* LaI3 (Cmcm), sheet, 1 layer: r²SCAN+D3(BJ) cleavage energy 0.2 J/m²
* monoclinic ordered In2S1.5Se1.5 (Pm, no. 6), 2D sheet, number of layers: 2: r²SCAN+D3(BJ) cleavage energy 0.4 J/m²
* monoclinic TaTe3 (P21/m, no. 11), 2D sheet, 1 ML: DFT (LDA) cleavage energy 0.4 J/m²
* Cu2MoCl6 (R-3), sheet, 2 layers: r²SCAN+D3(BJ) cleavage energy 0.3 J/m²